Simulation summary

- NiPtCu (space group Imm2): r2SCAN meta-GGA abs. cross section per particle volume (small sphere in water, 400–700 nm) 16 μm²/μm³, abs. cross section per particle volume (small sphere in water, 700–1350 nm) 3.8 μm²/μm³
- SrCa2Ag2Ge2 (space group R-3m): r2SCAN meta-GGA abs. cross section per particle volume (small sphere in water, 400–700 nm) 11 μm²/μm³, abs. cross section per particle volume (small sphere in water, 700–1350 nm) 2.7 μm²/μm³
- Pt2Cu3Zn6 intermetallic (space group P1): r2SCAN meta-GGA abs. cross section per particle volume (small sphere in water, 400–700 nm) 21 μm²/μm³, abs. cross section per particle volume (small sphere in water, 700–1350 nm) 2.7 μm²/μm³
- Mg4Ni2Sn5 intermetallic (space group P2/m): r2SCAN meta-GGA abs. cross section per particle volume (small sphere in water, 400–700 nm) 11 μm²/μm³, abs. cross section per particle volume (small sphere in water, 700–1350 nm) 2.3 μm²/μm³
- Ta (space group P63/mmc): r2SCAN meta-GGA abs. cross section per particle volume (small sphere in water, 400–700 nm) 9.1 μm²/μm³, abs. cross section per particle volume (small sphere in water, 700–1350 nm) 3.1 μm²/μm³
- barium molybdenum nitride Ba2Mo2N5 (space group C2/m): r2SCAN meta-GGA abs. cross section per particle volume (small sphere in water, 400–700 nm) 7.6 μm²/μm³, abs. cross section per particle volume (small sphere in water, 700–1350 nm) 2.3 μm²/μm³
- Ba4Au3Bi intermetallic (space group I4/mmm): r2SCAN meta-GGA abs. cross section per particle volume (small sphere in water, 400–700 nm) 26 μm²/μm³, abs. cross section per particle volume (small sphere in water, 700–1350 nm) 7.0 μm²/μm³
- MgPdCuZn (space group F-43m): r2SCAN meta-GGA abs. cross section per particle volume (small sphere in water, 400–700 nm) 38 μm²/μm³, abs. cross section per particle volume (small sphere in water, 700–1350 nm) 0.62 μm²/μm³
- gadolinium hafnium nitride Gd2HfN3 (space group P-3m1): r2SCAN meta-GGA abs. cross section per particle volume (small sphere in water, 400–700 nm) 11 μm²/μm³, abs. cross section per particle volume (small sphere in water, 700–1350 nm) 30 μm²/μm³
- lanthanum silver aluminum silicide LaAgAl2Si (space group Imm2): r2SCAN meta-GGA abs. cross section per particle volume (small sphere in water, 400–700 nm) 12 μm²/μm³, abs. cross section per particle volume (small sphere in water, 700–1350 nm) 5.1 μm²/μm³
- BaNiIn intermetallic (space group P21/m): r2SCAN+rVV10 abs. cross section per particle volume (small sphere in water, 400–700 nm) 25 μm²/μm³, abs. cross section per particle volume (small sphere in water, 700–1350 nm) 7.5 μm²/μm³
- Yb2CdGe2 (space group P4/mbm): r2SCAN meta-GGA abs. cross section per particle volume (small sphere in water, 400–700 nm) 16 μm²/μm³, abs. cross section per particle volume (small sphere in water, 700–1350 nm) 7.7 μm²/μm³
- VMnCoRu intermetallic (space group F-43m): r2SCAN meta-GGA abs. cross section per particle volume (small sphere in water, 400–700 nm) 6.9 μm²/μm³, abs. cross section per particle volume (small sphere in water, 700–1350 nm) 2.5 μm²/μm³
- Sc3Ru2Zn intermetallic (space group P-3m1): r2SCAN meta-GGA abs. cross section per particle volume (small sphere in water, 400–700 nm) 16 μm²/μm³, abs. cross section per particle volume (small sphere in water, 700–1350 nm) 6.3 μm²/μm³
- strontium calcium copper selenide SrCaCuSe3 (space group Cmcm): r2SCAN+rVV10 abs. cross section per particle volume (small sphere in water, 400–700 nm) 3.2 μm²/μm³, abs. cross section per particle volume (small sphere in water, 700–1350 nm) 19 μm²/μm³
- Pd6PtAg (space group P4/mmm): r2SCAN meta-GGA abs. cross section per particle volume (small sphere in water, 400–700 nm) 16 μm²/μm³, abs. cross section per particle volume (small sphere in water, 700–1350 nm) 3.0 μm²/μm³